Computed values

DFT-PBEsol run on Ti2GaS (R3m) finished: electronic DOS in a window of about ±0.2 eV centered on the Fermi energy = 0.752 states/eV per atom, mean magnitude of the group velocity on the Fermi surface = 2.587 10⁵ m/s, isotropic shear modulus μ (Hill approximation) = 63.23 GPa, E_Hill = 161.7 GPa, single-crystal elastic constant C11 = 186.3 GPa, single-crystal elastic constant C12 = 72.57 GPa
SCAN run on ZrAgAl2 (P4/mmm) finished: mean atomic volume = 17 Å^3/atom